Computed values

Sr2Mg3Cd (space group R-3m)
functional: r2SCAN
interband imaginary permittivity ε″ at 0.5 eV: 62
interband imaginary permittivity ε″ at 0.75 eV: 51
interband imaginary permittivity ε″ at 1 eV: 36
interband imaginary permittivity ε″ at 1.25 eV: 20
interband imaginary permittivity ε″ at 1.5 eV: 15
interband imaginary permittivity ε″ at 2 eV: 5.7

Ni5B16 (space group Pmma)
functional: r2SCAN
interband imaginary permittivity ε″ at 0.5 eV: 49
interband imaginary permittivity ε″ at 0.75 eV: 32
interband imaginary permittivity ε″ at 1 eV: 30
interband imaginary permittivity ε″ at 1.25 eV: 31
interband imaginary permittivity ε″ at 1.5 eV: 23
interband imaginary permittivity ε″ at 2 eV: 15

BaPt2Sn2 (space group C2/m)
functional: r2SCAN
interband imaginary permittivity ε″ at 3 eV: 8.0
interband imaginary permittivity ε″ at 5 eV: 6.2

BaMgZn2Ga (space group Imm2)
functional: r2SCAN
interband imaginary permittivity ε″ at 0.5 eV: 46
interband imaginary permittivity ε″ at 0.75 eV: 35
interband imaginary permittivity ε″ at 1 eV: 32
interband imaginary permittivity ε″ at 1.25 eV: 26
interband imaginary permittivity ε″ at 1.5 eV: 17
interband imaginary permittivity ε″ at 2 eV: 17